Calculated properties

* Cu4Pd5W(101) in No. 123, 11.0 Å thin film: PBEsol calculated band gap 0.00 eV
* Sr8Ca in I4/mmm, (001) surface, 5.9 Å film: HSE06 calculated band gap 0.00 eV